{"compound": "Cs3SO4H", "space_group": "P-43m", "method": "vdW-DF2", "hole mass (harmonic mean over directions) [m_e]": 0.615, "shear modulus (Hill average) [GPa]": 13.42, "Young's modulus (Hill average) [GPa]": 34.85, "elastic constant C11 [GPa]": 45.97, "elastic constant C12 [GPa]": 20.16}
{"compound": "YNa2SbO4", "space_group": "No. 10", "method": "optB86b-vdW", "hole mass (harmonic mean over directions) [m_e]": 1.001}
{"compound": "ZrLi2RbCsSe4", "space_group": "No. 3", "method": "r2SCAN+D3(BJ)", "hole mass (harmonic mean over directions) [m_e]": 1.007}
{"compound": "InTlYCsI6", "space_group": "No. 146", "method": "DFT (LDA)", "hole mass (harmonic mean over directions) [m_e]": 0.889}